Calculated properties

compound & space group & system & method & remark & result & experimental value \\
\hline
triclinic platinum copper germanide (Pt$_{4}$Cu$_{5}$Ge) & P-1 & (100) slab, 8.5-Å-thick slab & r²SCAN & - & work function Φ 4.90 eV & - \\
trigonal hafnium zirconium chromium nitride (Hf$_{2}$Zr$_{3}$CrN$_{6}$) & P-3m1 & vanadium on the Hf site, sublattice concentration 1/6 & GGA-PBEsol & doubtful: two programs disagree under PBEsol & energy of substitution 1.95 eV & - \\
tetragonal Pd-Au-Cu compound Pd$_{2}$AuCu$_{3}$ (110) & P4/mmm & 6.4-Å-thick slab & GGA-PBEsol & - & electronic DOS in a window of about ±0.2 eV centered on the Fermi energy 0.390 states/eV per atom & - \\
BaSr5Mg4 & P4/mmm & neutral Sr vacancy (site 1 of 3), 40-atom cell & r²SCAN & - & mean outward NN displacement Δr around the defect -0.674 Å; largest atomic shift in the host crystal 0.679 Å & - \\
stannite copper zinc germanium sulfide & - & Pb on the Cu site, sublattice concentration 1/8 & r²SCAN & - & calculated largest spacing between adjacent energy levels near the Fermi level 0.540 eV; calculated gap between the highest occupied and lowest unoccupied levels 0.000 eV & undoped Cu2ZnGeS4 (stannite, I-42m): band gap = 2.25 eV (300 K, direct) \\
hexagonal Nb-Cr-Fe compound Nb$_{2}$CrFe$_{3}$ (10-10) & P6$_{3}$/mmc & 8.3-Å-thick slab & GGA-PBEsol & - & net spin moment 0.55 μ_B/atom & - \\
ZnVO3 & P-1 & (001) surface, 19.9 Å film & MS1 & doubtful: it includes the strain energy of another functional's geometry & surface energy γ 0.51 J m⁻² & - \\
RuCo5Al6 & Cmmm & (010) surface, 12.1 Å film & GGA-PBEsol & - & work function Φ 4.91 eV & - \\
La2CoIr3 & R-3m & - & HSE & - & mean atomic volume 18.0 Å³ per atom & - \\
AgCr4MnSe8 & I-4m2 & S substituting for Se (next to 3 Cr and 1 Mn), 1 in 16 & r²SCAN & - & cell length a 7.518 Å; c lattice constant 10.62 Å; doped-site bond distance d$_{avg}$, averaged over the 4 nearest neighbours 2.459 Å; relative variation of the volume per atom -0.923 % & - \\
Mg5ZnO6 & P-3m1 & Hg substituting for Zn, 1 in 4 & MACE-MPA-0 (machine-learned potential) & - & energy of substitution 3.49 eV & - \\
zirconium manganese germanide (ZrMnGe) & - & (001)-oriented film, around 14 Å in thickness, indices relative to the ordered structure's axes & SOGGA & - & work function Φ 3.34 eV & - \\